Computed values

Compound	Space group	Method	Result
Ta2Fe3Pt4	C2/m, #12	r2SCAN	volume magnetization μ_0M 0.73 T; spin polarization of the density of states at the Fermi level -38 %
Ba3InO	Pm-3m, #221	r2SCAN+rVV10	ratio of absorption cross-section to particle volume for a small sphere suspended in water at wavelengths of 400 to 700 nm 28 μm²/μm³; ratio of absorption cross-section to particle volume for a small sphere suspended in water at wavelengths of 700 to 1350 nm 12 μm²/μm³